{"formula": "CF3COOH on Si(111) whose top Si atoms each carry one H", "case": "coverage 0.87 per nm², intact", "xc": "r2SCAN+rVV10", "remark": "at best metastable, as a reacted form is lower in r2SCAN+rVV10", "net Bader charge on the adsorbate [e]": -0.04, "vacuum level shift on adsorption [eV]": 0.36}